Simulation summary

- amorphous HfO2 with 6.7 OH per nm², C atom (in a molecule with no bond to the surface; bonded to 3 H and S) of intact adsorbed MeSO3H, coverage 0.84 per nm²: r2SCAN ΔSCF on r2SCAN+rVV10 geometries (remark: its lab check passed, but had no case like this; one small patch, and a learned potential made the glass; at best metastable, as a reacted form is lower) BE(C 1s) relative to E_vac of the surface prior to adsorption (single-line experimental calibration) 290.32 eV